## CsGaS2-mC16 (C2/c), (001) surface, 8.3 Å film
PBE results
average distance from each atom to its closest neighbor: 2.579 Å
slab thickness between the outermost nuclei: 7.336 Å
min. internuclear distance: 2.141 Å

## YIn2N3 (P-3m1), (10-10) surface, 5.9 Å film
PBE results
average distance from each atom to its closest neighbor: 2.185 Å
slab thickness between the outermost nuclei: 4.534 Å
min. internuclear distance: 2.115 Å

## CaNi2As2 (I4/mmm), (100) surface, 4.1 Å film
PBE results
average distance from each atom to its closest neighbor: 2.398 Å
slab thickness between the outermost nuclei: 3.125 Å
min. internuclear distance: 2.295 Å

## (0001)-oriented α-Ti surface, t_film = 16.2 Å
PBE results
average distance from each atom to its closest neighbor: 2.800 Å
slab thickness between the outermost nuclei: 13.75 Å
min. internuclear distance: 2.750 Å

## HfTiSi4 (Amm2), (010) surface, 5.4 Å film
PBEsol results
average distance from each atom to its closest neighbor: 2.506 Å
slab thickness between the outermost nuclei: 3.839 Å
min. internuclear distance: 2.374 Å

## (100)-oriented NiCoGeSi surface (P21), t_film = 13.7 Å
PBE results
average distance from each atom to its closest neighbor: 2.312 Å
slab thickness between the outermost nuclei: 13.17 Å
min. internuclear distance: 2.207 Å

## (11-20)-oriented hexagonal La2O3 surface (P-3m1), t_film = 7.8 Å
PBEsol results
average distance from each atom to its closest neighbor: 2.291 Å
slab thickness between the outermost nuclei: 5.951 Å
min. internuclear distance: 2.213 Å

## (001)-oriented alpha-cristobalite SiO2 surface, t_film = 15.8 Å
PBEsol results
average distance from each atom to its closest neighbor: 1.603 Å
slab thickness between the outermost nuclei: 14.86 Å
min. internuclear distance: 1.519 Å

## (100)-oriented SnSb surface (I-4m2), t_film = 14.9 Å
PBEsol results
average distance from each atom to its closest neighbor: 3.019 Å
slab thickness between the outermost nuclei: 11.98 Å
min. internuclear distance: 3.006 Å

## (10-10)-oriented ZrHf2C3 surface (P-3m1), t_film = 11.3 Å
PBEsol results
average distance from each atom to its closest neighbor: 2.208 Å
slab thickness between the outermost nuclei: 9.995 Å
min. internuclear distance: 2.117 Å

## chalcopyrite AgGaS2 (I-42d), (110) surface, 8.2 Å film
r2SCAN results
average distance from each atom to its closest neighbor: 2.297 Å
slab thickness between the outermost nuclei: 7.157 Å
min. internuclear distance: 2.162 Å

## (11-20)-oriented ordered Hf0.5Zr0.5 surface (P-6m2), t_film = 9.5 Å
PBEsol results
average distance from each atom to its closest neighbor: 3.002 Å
slab thickness between the outermost nuclei: 7.686 Å
min. internuclear distance: 2.966 Å

## (010)-oriented Zn4CdMgO6 surface (Cm), t_film = 15.1 Å
PBE results
average distance from each atom to its closest neighbor: 1.984 Å
slab thickness between the outermost nuclei: 13.89 Å
min. internuclear distance: 1.872 Å

## (10-10)-oriented NiAs-type CrSb surface, t_film = 10.4 Å
PBE results
average distance from each atom to its closest neighbor: 2.722 Å
slab thickness between the outermost nuclei: 9.295 Å
min. internuclear distance: 2.713 Å

## WGeSi (Cmcm), (001) surface, 11.5 Å film
LDA results
average distance from each atom to its closest neighbor: 2.543 Å
slab thickness between the outermost nuclei: 9.631 Å
min. internuclear distance: 2.487 Å

## AlGaMnSe4 (R3m), two-dimensional crystal, number of layers: 1
PBE+D3(BJ) results
average distance from each atom to its closest neighbor: 2.435 Å
vertical height h between the lowest and highest atoms: 9.804 Å
unit-cell parameter a: 3.818 Å